Computed values

NH2 adsorbed on Rh(111) precovered with 2.0 CH2CHCH2 per nm² (1.01 nm² cell) was studied in rev-vdW-DF2, where its smallest bond length between N of the adsorbate and Rh of the surface equals 2.06 Å and its N-H bond length of the adsorbed species equals 1.02 Å.